First-principles data

Within ωB97X-D3(BJ), the TS for the homogeneous vapor-phase exchange of ligands that converts W(CH3)6 and Zn(C2H5)2 into W(C2H5)(CH3)5 and Zn(C2H5)(CH3) (spin multiplicity 1, reaction step 1/2) is found to have a W–C distance (bond broken in the reaction) of 2.21 Å, a MBO of the W–C bond that breaks in the reaction of 1.02, a Zn–C distance (bond broken in the reaction) of 1.98 Å, a MBO of the Zn–C bond that breaks in the reaction of 0.90, a W–C distance (bond formed in the reaction) of 3.38 Å and a Mayer bond order (MBO) of the W–C bond created during the reaction of 0.11.
Within ωB97X-D3(BJ), gas-phase ligand exchange between WO2(CH3)Cl and Al(CH3)3 to form WO2(CH3)2 and Al(CH3)2Cl is found to have a length of the newly formed W–C bond in the first product of 2.11 Å, a Mayer bond order of the new W-C bond in the first product of 1.04, a partial atomic charge (Hirshfeld) on W in product 1 of 0.80 e, a new Al–Cl bond length in the second product of 2.11 Å, a MBO(Al–Cl) for the new bond in the second product of 1.14 and a q(Al) (Hirshfeld, second product) of 0.58 e.